With DFT (r2SCAN), we obtain for tetragonal HfPd9Cu2 (P4/mmm, no. 123) a bulk modulus of 179 GPa.
With DFT (r2SCAN), we obtain for tetragonal Ta5W4Al (P4/mmm, no. 123) a bulk modulus of 233 GPa.
Calculations on Sc2Rh3Ga (P-3m1) with DFT (r2SCAN) yield a bulk modulus of 169 GPa.
With r2SCAN+U, we obtain for triclinic CaZn3V4O12 (P-1, no. 2) a bulk modulus of 218 GPa.
Calculations on hexagonal SrRh2Ir3 (P6/mmm, no. 191) with DFT (r2SCAN) yield a bulk modulus of 202 GPa.
With r2SCAN+rVV10, we obtain for Pd2IrTe6 (P-31m) a bulk modulus of 63 GPa.
With DFT (r2SCAN), we obtain for Mg4CuAu3 (R-3m) a bulk modulus of 88 GPa.
Calculations on cubic Ni5MnSe8 (F-43m, no. 216) with DFT (r2SCAN) yield a bulk modulus of 78 GPa.